Simulation summary

formula; symmetry; system; theory; remark; result
neutral Si–Ge bond hydrolysis in SiH2(GeH3)–GeH3 (SiGe cluster model) in water; -; 3 further explicit waters, in pure water, associative path; PBE0-D3(BJ)/SMD//B3LYP-D4; "this method missed its lab check; ωB97M-V's barriers for Ge and SiGe are far above those from measured etch rates"; "ΔG‡ at 25 °C (maximum rise in G from the reactants or any prior minimum) 113.0 kJ mol⁻¹; log10 of the reaction rate per bond in 1/s from the Eyring equation for pure water at 25 °C -7.0"
SiOCH, modeled as methylated amorphous SiO2 with 2.8 Si-CH3 and 1.4 OH per nm²; -; "reaction O-H* + Ru(EtCp)(dmpd) → O-Ru(EtCp)* + Hdmpd (Ru(EtCp)(dmpd) = (2,4-dimethylpentadienyl)(ethylcyclopentadienyl)ruthenium) at a full inhibitor layer of acetic acid (bound by AcOH + OH* → C2H3O2* + H2O; 0.7 per nm²), 1.45 nm² cell, gas at 10 Pa"; transition-state theory on optB88-vdW//r2SCAN+rVV10; "not checked against measurements; one patch of a glass that a learned potential made; the slab may have a lower form; with estimated vibrations"; "Arrhenius activation energy for product desorption into the gas phase at 250 °C 1.39 eV; log10 k in s⁻¹ for the product desorption step at 250 °C 6.3"
β-Si3N4; -; silicon-site yttrium (Y_Si), in its lowest form at each charge; HSE06; "the supercell may bias an open shell's anisotropy; a charge isn't stable at this strain; not checked against measurements"; formation energy at -2% (001) biaxial strain relative to the unstrained crystal, q = 0 789 meV
unsupported (001) nanosheet comprising 6 cationic layers of orthorhombic Pca21-ZrO2; -; polar axis c, in-plane lattice relaxed, with areas as cut, with 1 × (OH⁻ added on the positive face and H⁺ added on the negative face) per 27 Å² cell; r2SCAN+rVV10; not checked against measurements; "interlayer relaxation between cation layers 1 and 2 relative to the bulk (numbered from the positive polar surface) -3.9 %; interlayer relaxation between cation layers 2 and 3 relative to the bulk (numbered from the positive polar surface) -0.3 %; interlayer relaxation between cation layers 3 and 4 relative to the bulk (numbered from the positive polar surface) -0.5 %; interlayer relaxation between cation layers 4 and 5 relative to the bulk (numbered from the positive polar surface) 0.7 %; interlayer relaxation between cation layers 5 and 6 relative to the bulk (numbered from the positive polar surface) -1.2 %"
GaAs; F-43m; in tension along [221], other stresses relaxed; RPBE; -; "σ_true at 15% tensile strain 9.71 GPa; σ_true at 15.8% tensile strain 9.74 GPa; σ_true at 17.5% tensile strain 9.59 GPa; σ_true at 20% tensile strain 8.60 GPa"
O-site vacancy defect within a 180° ferroelectric domain wall lying in the (11-20) plane of wurtzite ZnO; -; the armchair inversion boundary, charge +2, one defect per 116 Å² of wall, wall moving held flat; r2SCAN on r2SCAN+rVV10 geometries; not checked against measurements; domain-wall propagation barrier in the absence of the defect, at equal wall area 0.966 eV
a-Al2O3 with a surface OH coverage of 7.2 per nm²; -; "reaction O-H* + MoF6 → O-MoF5* + HF at a full inhibitor layer of butylphosphonic acid (bound by BuPO3H2 + OH* → PC4H10O3* + H2O; 5.4 per nm²), less one molecule per cell,, 1.11 nm² cell, gas at 10 Pa"; transition-state theory on r2SCAN+rVV10; "not checked against measurements; one patch of a glass that a learned potential made; the reference layer relaxed to a lower form; the slab has a lower form; with estimated vibrations"; "log₁₀ of the net reaction rate per surface site (s⁻¹) at 250 °C, side reactions ignored -1.7; log₁₀ of the net reaction rate per surface site (s⁻¹) at 400 °C, side reactions ignored -1.7; log₁₀ of the net reaction rate per surface site (s⁻¹) at 550 °C, side reactions ignored -1.6"
amorphous In-Ga oxide (In:Ga = 3:1); -; "Ga atom (bonded to 5 O; 3.24 Å from the defect) at interstitial H (charge -1; as H on metal; nearest metals In at 1.7 Å, Ga at 2.3 Å, In at 3.0 Å, Ga at 3.2 Å and Ga at 3.2 Å)"; r2SCAN; "such values missed their lab check; a learned potential made the glass; the structure isn't a minimum in HSE06; usually not the lowest form at this charge; includes a lasting rearrangement of the glass; the sign means little, as η is near 1"; "⁷¹Ga quadrupole coupling constant (C_Q) 14.6 MHz; electric-field-gradient (EFG) asymmetry η 0.97"
TiSi2 thermal ALD with sequential Ti(CH3)Cl3 and Si3H8 pulses on Si-terminated C54-type TiSi2(111); -; doses: 10 Pa for 2 s then 100 Pa for 10 s, with 5 s purges; a mean-field microkinetic model on RPBE//rev-vdW-DF2 (worse than guessing on published processes); "this model missed its lab check; the model has no sink for the precursor's carbon, so any that stays limits growth; saturation is unsure, as dense layers rebuild the surface; no growth of TiSi2; that may be false, as this functional puts deposition too far uphill"; "net Si growth per cycle at 100 °C 0.00 atoms/nm²; net Ti growth per cycle at 100 °C 0.00 atoms/nm²; net Si growth per cycle at 200 °C 0.00 atoms/nm²; net Ti growth per cycle at 200 °C 0.00 atoms/nm²; net Si growth per cycle at 300 °C 0.00 atoms/nm²; net Ti growth per cycle at 300 °C 0.00 atoms/nm²"
GaMe3 adsorbed on Si0.5Ge0.5(100)-(2×1), with one H on each dimer atom; -; coverage 0.82 per nm², intact; r2SCAN+rVV10; "not checked against measurements; one random arrangement of the alloy; at best metastable, as a reacted form is lower in r2SCAN+rVV10"; E_slab+ads − E_slab − E_ads,free -0.50 eV
Y-doped, O-deficient tetragonal Hf0.5Zr0.5O2 (P42/nmc) with Y on 6.25% of cation sites and compensating vacancies on 1.56% of O sites; -; clamped to the polar phase's (111) plane at +3% biaxial strain, in its own lowest orientation, one quasi-random Hf15Zr15Y2O63 cell; r2SCAN+rVV10; "not checked against measurements; the tetragonal cell is distorted, and is tetragonal only on average"; direction-averaged optical permittivity 4.78
Mg at the Σ11 (113)[1-10] symmetric tilt grain boundary of fcc Ir; -; substituting for Ir 1.3 Å from the boundary plane, one solute atom per 0.86 nm²; r2SCAN; this method missed its lab check; impurity segregation energy with respect to the substitutional position in bulk Ir (negative = attractive) -0.14 eV
SiH3I on the mixed nickel/silicon-terminated NiSi (111) surface; -; -; detailed balance with unit sticking on rev-vdW-DF2; this method missed its lab check on binding energies; "log10 of the rate constant for desorption in s⁻¹ at 200 °C 10.4; log10 of the rate constant for desorption in s⁻¹ at 300 °C 11.2; log10 of the rate constant for desorption in s⁻¹ at 400 °C 11.7"
cubic Cu; No. 225; W-F complex formed by replacing two Cu atoms with one W and one F, 108-site supercell, 4.59 Å apart, on lattice sites 4.37 Å apart, sharing no host neighbours; r2SCAN; -; "shortest F-Cu interatomic distance 2.22 Å; displacement of F from the ideal lattice site 0.39 Å"
gas-phase reaction MoCp2 + SiH3OH → MoH(OSiH3)Cp2; -; "second reactant: a molecular model of a lone silanol, in its smallest model; surface modeled: silica"; ωB97X-D3(BJ); -; "entropy of activation at 298 K with respect to the free reactants (singlet channel, 1 bar standard state) -193.2 J/(mol K); ΔZPE‡ (singlet, relative to separated reactants) 1.2 kJ mol⁻¹"
orthorhombic TiNiAs; No. 62; r2SCAN structure, axes b < a < c; r2SCAN; -; Sharvin conductance per unit area through the (111) plane 0.335 ×10¹⁵ S/m²
bare Ru(0001); -; "reaction HfCp(NMe2)3 → C11H22HfN3* + H* (by C-H scission; HfCp(NMe2)3 = (cyclopentadienyl)tris(dimethylamido)hafnium) at a full inhibitor layer of 2,2,6,6-tetramethyl-3,5-heptanedione (enol) (bound by Hthd → C11H19O2* + ½ H2; 1.9 per nm²), less one molecule per cell,, 1.57 nm² cell, gas at 10 Pa"; transition-state theory on optB88-vdW//r2SCAN+rVV10; "not checked against measurements; assumes that the H is carried off; the inhibitors move aside, over an unknown barrier; with estimated vibrations"; "log₁₀ of the net reaction rate per surface site (s⁻¹) at 150 °C, side reactions ignored 3.7; log₁₀ of the net reaction rate per surface site (s⁻¹) at 250 °C, side reactions ignored 4.1; log₁₀ of the net reaction rate per surface site (s⁻¹) at 350 °C, side reactions ignored 3.9"
initially bare rutile SnO2(110), after adsorbing 3.1 HCl per nm²; -; reaction HCl(g) → HCl(surface, split or whole), 1.29 nm² cell; HSE06//r2SCAN+rVV10; "not checked against measurements; sensitive to the slab's thickness"; "avg. reaction energy, zero to current coverage -2.02 eV; average reaction energy from 2.3 per nm² to this coverage -1.65 eV"
monoclinic HfO2; No. 14; carbon interstitial (C_i), net spin 0 μB at charge +4 and 1 μB at charge +3, in a metastable form at charge +3; DD-r2SCAN; one charge is never the lowest (negative U); "generalised configuration coordinate offset ΔQ between the +4 and +3 charge states 3.25 amu^½ Å; maximum atomic displacement between charge states +4 and +3 0.17 Å"
ZnO (P63mc) with Sb on 6.25% of the Zn sites (2.6×10²¹ cm⁻³); -; periodic array of neutral dopants, at the undoped r2SCAN lattice, site symmetry 1, no spin-orbit coupling; r2SCAN; "not checked against measurements; another form is close in energy, and other methods may prefer it"; "mean energy of the Sb p level in the conduction band (above the valence band edge) 3.99 eV; bottom of the Sb p level in the conduction band (above the valence band edge) 3.03 eV; top of the Sb p level in the conduction band (above the valence band edge) 5.42 eV; filling of the Sb p level in the conduction band 0.0 %; share on Sb of the Sb p level in the conduction band 35 %"
F_Mo in Mo3Si(110) (Si-terminated, site depth 0.6 Å); -; F relaxes off the site; BEEF-vdW on rescaled rev-vdW-DF2 geometries; "the same calculation in rev-vdW-DF2 missed its lab check on pure metals; metastable, as the impurity lies lower away from the site"; "F-for-Mo substitutional energy with μ(F) = E(HF, gas) − ½E(H2, gas) and μ(Mo) = E(solid Mo) per atom 1.63 eV; ΔE_seg (this site minus the equivalent site at 4.1 Å depth) -1.83 eV"
amorphous InGaZnO4 of low density (4.75 g/cm³); -; "O atom (bonded to 1 In, 1 Ga and 1 Zn; 3.01 Å from the defect) at an O vacancy (charge 0; the missing O was bonded to 1 In, 1 Ga and 1 Zn; nearest metals Ga at 1.5 Å, In at 1.9 Å, Zn at 2.2 Å, Ga at 3.3 Å and Ga at 3.4 Å)"; LAK on r2SCAN geometries; "such values missed their lab check; a learned potential made the glass"; C_Q (e²qQ/h) of ¹⁷O 4.50 MHz
NEt3 adsorbed on bare θ-TaN(0001), ending in Ta; -; coverage 1.12 per nm², intact; r2SCAN+rVV10; the surface is metastable, as it has a lower form; "Bader charge on the adsorbate (net, positive for electron loss) -0.17 e; adsorption-induced work function change -1.88 eV"
neutral K atom interacting with a neutral Cu atom in vacuum; -; lowest electronic state found, relative to the separate atoms; scalar-relativistic CCSD(T); not checked against measurements; "two-body interaction energy at 1.1 Å separation 46.52 eV; two-body interaction energy at 1.2 Å separation 29.87 eV; two-body interaction energy at 1.3 Å separation 19.06 eV; two-body interaction energy at 1.4 Å separation 12.11 eV; two-body interaction energy at 1.5 Å separation 7.678 eV; two-body interaction energy at 1.6 Å separation 4.828 eV"
gas-phase dissociative ionization e⁻ + Hf(NEt2) → Hf + NEt2⁺ (rearranged) + 2 e⁻; -; -; r2SCAN-D4//ωB97X-D3(BJ); "not checked against measurements; an atom's spin-orbit lowering may be too small"; 0 K thermochemical threshold energy 9.06 eV
diamond cubic Si; Fd-3m; interstitial C next to interstitial O, charge +1, Cs symmetry, local vibrational mode: the 3rd highest of 4; RPBE at r2SCAN's lattice; -; harmonic mode frequency ω (64-site supercell, Brillouin zone sampled at one point) 709 cm-1
the gas-phase dissociation Ir(Me-amd)(C2H4)2 → Ir(C2H4)2 + Me-amd; -; Me-amd: N,N'-dimethylacetamidinato; r2SCAN-D4//ωB97X-D3(BJ); not checked against measurements; D_0 3.38 eV
vapor-phase ligand metathesis of SiH3N(CH3)2 with Al(CH3)2Cl giving SiH2ClN(CH3)2 and AlH(CH3)2; -; -; transition-state theory with Eckart tunneling on ωB97M-V//ωB97X-D3(BJ); not checked against measurements; "log10 of the per-collision reaction probability at 100 °C in the high-pressure limit -12.8; log10 of the per-collision reaction probability at 200 °C in the high-pressure limit -11.5; log10 of the per-collision reaction probability at 300 °C in the high-pressure limit -10.7; log10 of the per-collision reaction probability at 400 °C in the high-pressure limit -10.0"
gas-phase dissociative electron attachment e⁻ + SiMe2(SiMe3) → SiMe2 + SiMe3⁻; -; -; ωB97M-V//ωB97X-D3(BJ); not checked against measurements; 0 K thermochemical threshold energy 1.34 eV
MeCp adsorbed on Rh(211); -; -; rev-vdW-DF2; this method missed its lab check; formation energy w.r.t. CH4(g) + H2(g) 3.87 eV
a-InGaZnO (In:Ga:Zn = 5:1:3); -; "In atom (bonded to 6 O; 2.60 Å from the defect) at interstitial H (charge +1; as a hydroxyl; nearest metals In at 2.3 Å, In at 2.5 Å, In at 2.6 Å, Ga at 2.6 Å and In at 3.2 Å)"; LAK on r2SCAN geometries; "such values missed their lab check, which had only other elements; a learned potential made the glass; the sign means little, as η is near 1"; ¹¹⁵In quadrupolar coupling constant C_Q 107 MHz
gas-phase reaction AlMe2(CF3) → AlMe(CF3) + Me; -; -; ωB97M(2)//PBE0-D3(BJ); not checked against measurements; bond dissociation enthalpy at 298 K 355.3 kJ mol⁻¹